Calculated properties

CaNb2IrPt (space group Fmm2, No. 42) was studied in PET-OMAD-S (machine-learned potential) (remark: doubtful: the cell and its end members may not have kept one structure), where its ΔE_mix vs. I4/mmm CaNb2Ir2 and I4/mmm CaNb2Pt2 equals 11.59 meV per atom.